S at the asymmetric 52.2° grain boundary (3 -4 0)/(2 -11 10) (Σ75) in bcc Mo, lowest arrangement found, 1.34 solute atoms per nm² by PBEsol (remark: not checked against measurements) → segregation energy from its most stable site in bulk Mo (negative if bound) (mean per solute atom) -2.75 eV